Computed values

SrMg<sub>2</sub>Pd (#63) by r²SCAN → maximum phonon energy 32 meV
LaMnO<sub>4</sub> (#141), T/K = 600 by r²SCAN+U → phonon frequency below which 50% of the heat is carried for a grain size of 100 nm 67 1/cm, phonon frequency below which 90% of the heat is carried for a grain size of 100 nm 178 1/cm
SrCaSeS (R3m) by r²SCAN+rVV10 and r²SCAN → maximum longitudinal piezoelectric coefficient e<sub>33</sub>* 0.07 C/m², maximum longitudinal piezoelectric strain constant 0.7 pC/N, maximum shear piezoelectric coefficient d 1.2 pC/N, abs(d<sub>h</sub>) 0.4 pC/N, maximum longitudinal piezoelectric voltage coefficient 7.4 mV m/N, largest squared electromechanical coupling coefficient for thickness vibration 0.0 %
strontium cobalt vanadate (#110) by r²SCAN+U → computed E<sub>g</sub> (nonpolar reference) 2.80 eV